Calculated properties

Task: estimate the r2SCAN result for Cu replacing Mg (CuMg) (13-fold site) in Mg₆CoSn₂ [P-62m, hexagonal] (1/18 substitution).
Answer: electronic DOS in a window of about ±0.4 eV centered on the Fermi energy 0.405 states/eV per atom